Computed values

| Formula | Method | Remark | Reaction energy (electronic) [eV] | Reaction free energy ΔG(T = 200 °C, p_i = 1 bar for each gas) [eV] | Reaction free energy ΔG(T = 300 °C, p_i = 1 bar for each gas) [eV] | Reaction free energy ΔG(T = 400 °C, p_i = 1 bar for each gas) [eV] |
|---|---|---|---|---|---|---|
| the reaction Ru(EtCp)2(g) + 37/3 O3(g) → Ru(s) + 14 CO2(g) + 9 H2O(g) | RPBE//rev-vdW-DF2 | this method missed its lab check, putting depositions too far uphill | -93.33 | -99.32 | -100.68 | -102.01 |
| the reaction Mo(CH2CHCH2)Cp(CO)2(g) + 4 N2H4(g) → Mo(s) + 8 HCN(g) + 2 CO(g) + 9 H2(g) | RPBE//rev-vdW-DF2 | this method missed its lab check, putting depositions too far uphill | 9.27 | -2.75 | -4.72 | -6.71 |